{"formula": "CuAl3P2S2", "sg": "P-4m2", "case": "on the lattice of CuAl3P2Se2", "xc": "GGA-PBEsol", "VRH shear modulus G [GPa]": 38.96, "Young's modulus E in the Hill approximation [GPa]": 96.15, "second-order elastic constant C11 [GPa]": 124.8, "second-order elastic constant C12 [GPa]": 17.67, "second-order elastic constant C13 [GPa]": 40.85}
{"formula": "trigonal Cd2MgSSe2", "sg": "P-3m1", "xc": "SCAN+rVV10", "mean atomic volume [A^3/atom]": 21.0}
{"formula": "hexagonal LaPdAs", "sg": "P-6m2", "xc": "SOGGA", "mean density of states in a window of roughly ±0.2 eV centred on E_F [states/eV per atom]": 0.321, "average Fermi velocity [10⁵ m/s]": 3.532, "VRH shear modulus G [GPa]": 45.56, "Young's modulus E in the Hill approximation [GPa]": 119.5, "second-order elastic constant C11 [GPa]": 202.4, "second-order elastic constant C12 [GPa]": 111.8}
{"formula": "cubic CaCuBi", "sg": "F-43m", "xc": "PBEsol+D3", "remark": "doubtful: it includes the strain energy of another functional's geometry", "ΔE relative to P63/mmc [meV/atom]": 3.91}
{"formula": "tetragonal Mn3Co4Pt", "sg": "P-4m2", "case": "[100]–[001] shear strain: +3%", "xc": "GGA-PBEsol", "remark": "doubtful", "average distance from each atom to its closest neighbor [Å]": 2.439, "d_min(Pt–first shell) [Å]": 2.527, "maximum distance from Pt to its first-shell neighbors [Å]": 2.631}
{"formula": "monoclinic RuCu4Al5", "sg": "C2/m", "xc": "HSE", "mean atomic volume [A^3/atom]": 14.2}
{"formula": "monoclinic SrPbBi4O8", "sg": "Cm", "case": "constrained to the BaSrBi4O8 lattice", "xc": "TASK", "electron effective mass m* [m_e]": 0.51}
{"formula": "orthorhombic VCr2GaB4", "sg": "Pmmm", "xc": "SevenNet-l3i5 (machine-learned potential)", "mean atomic volume [A^3/atom]": 9.1}
{"formula": "monoclinic Ti3B2O", "sg": "C2/c", "xc": "PBEsol+DMFT", "maximum PM-phase persistent d-shell moment [Bohr magnetons]": 0.000, "max. d-shell μ_inst [Bohr magnetons]": 1.514, "quasiparticle mass renormalisation": 1.098}
{"formula": "tetragonal Ti2CuAl2", "sg": "I4mm", "xc": "LDA", "calculated VBM–CBM gap [eV]": 0.00}
{"formula": "B2 RuGa", "case": "(001) plane strained biaxially by -0.75%", "xc": "r²SCAN", "mean density of states in a window of roughly ±0.2 eV centred on E_F [states/eV per atom]": 0.831, "average Fermi velocity [10⁵ m/s]": 5.106, "strain energy [meV/atom]": 1.684, "mean in-plane stress σ_∥ (positive = tensile) [GPa]": -2.457}
{"formula": "cubic Au3Si", "sg": "Pm-3m", "xc": "SCAN", "mean density of states in a window of roughly ±0.2 eV centred on E_F [states/eV per atom]": 0.355, "average Fermi velocity [10⁵ m/s]": 8.150}
{"formula": "monoclinic Hf2ZrGeO8", "sg": "C2/m", "xc": "TASK", "harmonic mean of the directional hole effective masses [m_e]": 2.049}
{"formula": "Fe3As", "sg": "Pm-3n", "xc": "r²SCAN", "mean density of states in a window of roughly ±0.2 eV centred on E_F [states/eV per atom]": 0.562, "spin polarisation of the electronic states near the Fermi level [%]": -33.76, "maximum local spin moment [Bohr magnetons]": 2.765}
{"formula": "rhombohedral Hf6NO", "sg": "R-3", "xc": "MACE-MPA-0 (machine-learned potential)", "mean atomic volume [A^3/atom]": 17.3}
{"formula": "orthorhombic Rh2ZnPdBi8", "sg": "Fmmm", "xc": "r²SCAN", "mean density of states in a window of roughly ±0.4 eV centred on E_F [states/eV per atom]": 0.371}
{"formula": "hexagonal Mn3Al", "sg": "P6_3/mmc", "xc": "MS-PBEl", "remark": "not the ground state", "net magnetization [μ_B/atom]": 1.42}
{"formula": "monoclinic Pb2Zr3O8", "sg": "C2/m", "case": "(010) plane strained biaxially by +1%", "xc": "MN12-SX", "remark": "doubtful: the k-points may have missed a band edge, or a crossing of bands", "calculated VBM–CBM gap [eV]": 4.46}
{"formula": "Lu3CAs", "sg": "Cmcm", "xc": "HSE", "mean density of states in a window of roughly ±0.2 eV centred on E_F [states/eV per atom]": 0.442}
{"formula": "In2Al2Se3Te", "sg": "Pm", "xc": "LDA", "remark": "doubtful: it includes the strain energy of another functional's geometry", "E_form [eV atom⁻¹]": -0.50}
{"formula": "cubic TiCu2Al", "sg": "Fm-3m", "xc": "BEEF-vdW", "mean density of states in a window of roughly ±0.4 eV centred on E_F [states/eV per atom]": 0.489}
{"formula": "triclinic C16H4F6P2Se2", "sg": "P-1", "case": "at a pressure of 6 GPa", "xc": "HSE06+D3", "mean atomic volume [A^3/atom]": 10.4}
{"formula": "monoclinic Cu4ZnHgSn2Se6Te2", "sg": "Cm", "case": "uniaxial [010] strain of +1.5%", "xc": "HSE03", "calculated VBM–CBM gap [eV]": 0.23}
{"formula": "tetragonal Ag8Pb", "sg": "I4/mmm", "xc": "r²SCAN", "length of lattice vector a [Å]": 8.917, "c [Å]": 4.184, "calculated density [g cm⁻³]": 10.68, "average distance from each atom to its closest neighbor [Å]": 2.875}
{"formula": "Cd5STe4", "sg": "C2/m", "xc": "GGA-PBEsol", "E_form [eV atom⁻¹]": -0.30}
{"formula": "orthorhombic Ti5NbNi6", "sg": "Immm", "xc": "SevenNet-l3i5 (machine-learned potential)", "mean atomic volume [A^3/atom]": 13.8}
{"formula": "tetragonal ScIn2AlN4", "sg": "I4/mmm", "xc": "r²SCAN", "length of lattice vector a [Å]": 4.531, "c [Å]": 8.903, "calculated density [g cm⁻³]": 6.498, "average distance from each atom to its closest neighbor [Å]": 2.164}
{"formula": "orthorhombic Ag2MgI4", "sg": "Cmmm", "xc": "vdW-DF2", "E_form [eV atom⁻¹]": -1.03}
{"formula": "orthorhombic V2Se5", "sg": "Pmmn", "xc": "r2SCAN+D3(BJ)", "mean atomic volume [A^3/atom]": 28.3}
{"formula": "hexagonal KGeP", "sg": "P6_3mc", "xc": "PET-MAD-S 1.6 (machine-learned potential)", "remark": "without LO-TO splitting", "highest-frequency Γ mode without LO–TO splitting [cm-1]": 346}
{"formula": "Rb2AuCuTe2", "sg": "C2/m", "xc": "HSE", "calculated minimum direct energy gap [eV]": 2.391}
{"formula": "orthorhombic RuCoNi2", "sg": "Imm2", "case": "under uniaxial strain of +1.5% in the [001] direction, other dimensions fixed", "xc": "r²SCAN", "mean density of states in a window of roughly ±0.2 eV centred on E_F [states/eV per atom]": 0.915, "average Fermi velocity [10⁵ m/s]": 2.938, "spin polarisation of the electronic states near the Fermi level [%]": -54.53, "maximum local spin moment [Bohr magnetons]": 1.896}